Calculated properties

A F dopant on an O site in alpha-quartz germania (lowest-energy configuration for each charge state) was studied in DFT-r2SCAN (remark: not checked against measurements), where its lowest principal elastic dipole moment at charge +1 and EF = Ev (positive sign: defect expands the lattice) equals -2.0 eV, its P2 (principal elastic dipole components ordered P1 ≤ P2 ≤ P3, positive = expansive), q = +1, EF = E_VBM equals -0.1 eV and its maximum principal elastic dipole, charge +1, EF − E_VBM = 0 (positive for expansion) equals 1.9 eV.
Within r²SCAN-D4//ωB97X-D3(BJ), the gas-phase protolysis Rh(CH2CHCHCH2)Cp + HCOOH → Rh(CH2CHCHCH2)(HCOO) + CpH (remark: the same calculation in ωB97M-V missed its lab check on activation energies; the saddle lies below the separated products) is found to have an activation enthalpy ΔH‡ at 298 K for the singlet pathway from isolated reactants of 83.6 kJ mol⁻¹.
the solution-phase reaction HF + Ge(OH)3(OGeH3) → GeH3(OH) + GeF(OH)3 (solvent: water) (in pure water, 1 M undissociated molecules, continuum solvation only) was studied in LC-ωPBE-D3(BJ)/SMD//B3LYP-D4 (remark: checked against only a few measurements; the continuum hydrates HF too weakly), where its reaction Gibbs energy ΔrG at 25 °C equals -22.1 kJ mol⁻¹.
Within optB88-vdW//r²SCAN+rVV10, tricarbonyl(trimethylenemethane)ruthenium adsorbed on a full inhibitor layer of bis(dimethylamino)dimethylsilane (bound by SiMe2(NMe2)2 → SiC6H17N2* + ½ H2; 1.9 per nm²), less one molecule per cell, on bare Ru(0001) (1.57 nm² cell) (remark: not checked against measurements) is found to have a molecular adsorption energy, E(surface + molecule) − E(surface) − E(molecule) of -2.50 eV.
Within r²SCAN + defect scattering theory, a Ta dopant on a Sc site in scandium trialuminide (Al3Sc) in Pm-3m (remark: not checked against measurements) is found to have a residual resistivity increase per at.% of defects, dilute limit of 5.72 μΩ cm per at.%.
An In atom (neighbours O at 2.08, 2.14, 2.16, 2.18 and 2.19 Å; nearest metal Zn at 2.93 Å; 3.89 Å from the defect) at an O vacancy holding one H (charge 0; as H on metal; the missing O was bonded to 1 In and 2 Zn; nearest metals Zn at 1.8 Å, In at 2.2 Å, Zn at 2.5 Å, Zn at 2.8 Å and Zn at 3.0 Å) in amorphous In-Ga-Zn oxide (In:Ga:Zn = 1:3:6) was studied in HSE06 on r²SCAN geometries (remark: not checked against measurements; a learned potential made the glass; it may ionize in a larger cell; this method's Ga and In couplings were 30 to 70% too small in two measured radicals; the isotropic part lacks core polarization; this form is never the stable one in HSE06), where its ¹¹⁵In isotropic hyperfine coupling constant equals 165 MHz, its principal ¹¹⁵In hyperfine coupling constant of least magnitude equals 157 MHz, its intermediate-magnitude principal value of the ¹¹⁵In hyperfine tensor equals 158 MHz and its principal hyperfine parameter Aii of ¹¹⁵In (largest in magnitude) equals 181 MHz.
One impact of a neutral 15 eV Ar atom on adsorbate-free buckled-dimer Si(100)-p(2×2) surface (θi = 0° from the normal, aim point 0.1 Å off the topmost Si, impact parameter b = 0.10 Å (top Si) and 1.82 Å (Si, 1.4 Å deep), T_slab = 0 K, at peak projectile force F_max) was studied in r²SCAN molecular dynamics (remark: one trajectory, not a mean), where its force acting on the projectile equals 18.0 eV/Å, its separation between the projectile and its nearest Si neighbour equals 1.69 Å, its instantaneous penetration depth of the projectile from the topmost host atom (negative above it) equals -1.35 Å and its projectile KE equals 5.50 eV.
Within scalar-relativistic r²SCAN, an isolated pair of neutral Ti and Y atoms (lowest electronic state found, relative to the separate atoms) (remark: not checked against measurements) is found to have an interaction energy at a separation of 0.25 Å of 9044.2 eV, an interaction energy at a separation of 0.3 Å of 5973.0 eV, an interaction energy at a separation of 0.35 Å of 4105.1 eV, an interaction energy at a separation of 0.4 Å of 2818.5 eV, an interaction energy at a separation of 0.45 Å of 2005.9 eV and an interaction energy at a separation of 0.5 Å of 1476.6 eV.
An In atom (bonded to 6 O; 3.88 Å from the defect) at interstitial H (charge +1; as a hydroxyl; nearest metals Zn at 2.5 Å, Zn at 2.6 Å, Zn at 2.6 Å, In at 2.7 Å and In at 3.2 Å) in amorphous InGaZnO4 of low density (5.24 g/cm³) was studied in LAK on r²SCAN geometries (remark: such values missed their lab check, which had only other elements; a learned potential made the glass; includes a lasting rearrangement of the glass), where its ¹¹⁵In NMR quadrupolar coupling parameter C_Q equals 293 MHz.
Within r²SCAN+rVV10//rev-vdW-DF2, the (103) face of titanium trialuminide (Al3Ti) in I4/mmm (outer planes as cut: Ti/Al/Al/Al at depths of 0.0/0.6/1.1/1.7 Å, axes: 3.8 × 3.8 × 8.6 Å) (remark: not checked against measurements) is found to have an electron work function of 3.4 eV.
the Cu(111)–Rh(111) junction of two fcc metals (bottom-up sequence, lattice matching 13:12 (surface cells), largest strain 1.1%, in-plane rotation of close-packed rows 16° per successive crystal) was studied in DFT-r2SCAN (remark: an idealized interface), where its vertical distance between the facing atomic planes of Cu below and Rh above equals 2.25 Å and its min. interfacial d(Cu-Rh) (bottom Cu to top Rh) equals 2.44 Å.
Bis(ethylcyclopentadienyl)ruthenium adsorbed on a full inhibitor layer of butyltrihydroxysilane (bound by Si(nBu)(OH)3 + H* → SiC4H11O2* + H2O; 2.8 per nm²), less one molecule per cell, on a-SiO2 (4.1 OH/nm²) (simulation cell cross-section 1.45 nm²) was studied in transition-state theory on optB88-vdW//r²SCAN+rVV10 (remark: not checked against measurements; one patch of a glass that a learned potential made; the slab has a lower form; with estimated vibrations), where its Ea(molecular desorption, 250 °C) in the Arrhenius rate law equals 1.27 eV, its log10(k_des/s⁻¹) for molecular desorption at 150 °C equals 3.1, its log10(k_des/s⁻¹) for molecular desorption at 250 °C equals 6.0 and its log10(k_des/s⁻¹) for molecular desorption at 350 °C equals 8.0.